Crystal & Symmetry & System & Method & Remark & r$_{min}$(Ag–S), charge state q = -1 [Å] & Δr(Ag) from the lattice site, q = -1 [Å] \\
\hline
ordered GeSe$_{0.75}$S$_{0.25}$ & P$\bar{1}$ & substitutional Ag impurity at the Ge site (AgGe), ordered alloy, Wyckoff position 2i with 1 S and 2 Se neighbors at an average distance of 2.53 Å & DFT-HSE06 & this charge state isn't settled & 2.50 & 0.35 \\